Calculated properties

aqueous cleavage of the Si-C bond of SiH-CH2 at a corner of the cage Si4(CH2)6, whose other corners bear H (a cluster model of SiC) by acid hydrolysis with H3O⁺, 3 additional explicit water molecules, 1 M etchant, dissociative pathway by LC-ωPBE-D3(BJ)/SMD//B3LYP-D4 (remark: this method missed its lab check; no saddle was found, so a constrained structure stands in for it; in ωB97M-V/SMD it lies below a neighboring minimum, so is no barrier from that side; probably too high, as the hydronium must stay beside the bond) -> Gibbs energy of the third transition state relative to the separated reactants (Si-O forms and H transfer, 25 °C) 178.6 kJ/mol